| formula | system | theory | remark | result |
|---|---|---|---|---|
| GaN with 8.33% cation-site Cr doping in the layered-hexagonal (h-BN-type) phase, layers held planar | zero pressure, one Ga44Cr4N48 SQS | DFT-LDA | not checked against measurements | a lattice parameter 3.298 Å; c-axis lattice parameter 4.587 Å |
| (110)-oriented rutile GeO2 with a bare surface | reaction Ge(HCOO)4* + 4 H* (on O) → Ge vacancy holding 4 H + Ge(HCOO)4(g) at a top Ge atom (originally bonded to 5 O), 1.43 nm² slab cell | ωB97M-V//r2SCAN+rVV10 | not checked against measurements; a state may be metastable; sensitive to the slab's thickness | desorption energy (E_des) of the etch product 2.83 eV |